a-Al26.2Mg23.2O26.8N23.8 by r2SCAN with HSE06's shift (remark: a learned potential made the glass) -> calculated E_g (Tauc) 3.211 eV, refractive index n at λ = 633 nm 1.898
a-Al29Si6.9Y2.7O61.4 by r2SCAN with HSE06's shift (remark: a learned potential made the glass) -> calculated E_g (Tauc) 6.057 eV, refractive index n at λ = 633 nm 1.667
a-Si28.4Al7.6O55.7N8.3 by r2SCAN with HSE06's shift (remark: a learned potential made the glass) -> calculated E_g (Tauc) 6.327 eV, refractive index n at λ = 633 nm 1.594
amorphous Al67Ba23Si10 oxide by r2SCAN with HSE06's shift (remark: a learned potential made the glass) -> calculated E_g (Tauc) 5.646 eV, refractive index n at λ = 633 nm 1.659
a-Hf15.6Si10.2Zr5.1Y3O66.2 by r2SCAN with HSE06's shift (remark: a learned potential made the glass) -> calculated E_g (Tauc) 5.642 eV, refractive index n at λ = 633 nm 1.910
a-Zr30.3Sc2.8Hf2.1O56.4N8.4 by r2SCAN with HSE06's shift (remark: a learned potential made the glass) -> calculated E_g (Tauc) 3.983 eV, refractive index n at λ = 633 nm 2.292
amorphous silicon-arsenic-tellurium (14 at.% Si, 35 at.% As and 51 at.% Te) by r2SCAN with HSE06's shift (remark: a learned potential made the glass; this method failed a lab check: Tauc gap, between like materials) -> calculated E_g (Tauc) 0.953 eV
a-Hf23.4Zr6.8Al3.7O66 by r2SCAN with HSE06's shift (remark: a learned potential made the glass) -> calculated E_g (Tauc) 5.427 eV, refractive index n at λ = 633 nm 2.070
a-Si21.5Mg11.4K5.3Zn2.4O59.4 by r2SCAN with HSE06's shift (remark: a learned potential made the glass) -> calculated E_g (Tauc) 5.409 eV, refractive index n at λ = 633 nm 1.541
a-La21.8Al11.7Hf5.4O61.1 by r2SCAN with HSE06's shift (remark: a learned potential made the glass) -> calculated E_g (Tauc) 5.483 eV, refractive index n at λ = 633 nm 1.966
a-Hf23La16O43.3N17.7 by r2SCAN with HSE06's shift (remark: a learned potential made the glass) -> calculated E_g (Tauc) 3.623 eV, refractive index n at λ = 633 nm 2.267
amorphous Sr/Sc-doped ZrO2 (13 cation % Sr and 8 cation % Sc) by r2SCAN with HSE06's shift (remark: a learned potential made the glass) -> calculated E_g (Tauc) 5.180 eV, refractive index n at λ = 633 nm 2.124